Q: What does DFT (PBEsol) give for Cr9C7N2 (P-6m2)?
A: The ρ(300 K) for 8 nm × 8 nm wire is 12.5 uOhm cm.

Q: What does r2SCAN meta-GGA give for Pt2Mo-type MoNi2 (spin-orbit: if heavy)?
A: The ρ(300 K) for 8 nm × 8 nm wire is 15.7 uOhm cm.

Task: estimate the DFT (PBEsol) result for CaNiH3 (Pm-3m).
Answer: ρ(300 K) for 8 nm × 8 nm wire 5.7 uOhm cm

Task: estimate the DFT (PBEsol) result for Rh2InP (Pmmn).
Answer: ρ(300 K) for 8 nm × 8 nm wire 23.7 uOhm cm

Q: What does DFT (PBEsol) give for VOs3B8 (P63/mmc)?
A: The ρ(300 K) for 8 nm × 8 nm wire is 9.8 uOhm cm.

Task: estimate the DFT (PBEsol) result for PdAs2 (Pnnm).
Answer: ρ(300 K) for 8 nm × 8 nm wire 38.4 uOhm cm

Task: estimate the DFT (PBEsol) result for CuPdTe2 (P-3m1).
Answer: ρ(300 K) for 8 nm × 8 nm wire 26.9 uOhm cm

Task: estimate the DFT (PBEsol) result for Mg2TiAlB8 (P6/mmm).
Answer: ρ(300 K) for 8 nm × 8 nm wire 16.6 uOhm cm